Bi3Ce2Li6As (Cm) by DFT (PBEsol) => average distance between As and its 10 nearest neighbours 2.969 Å, average distance between Bi and its 10 nearest neighbours 3.037 Å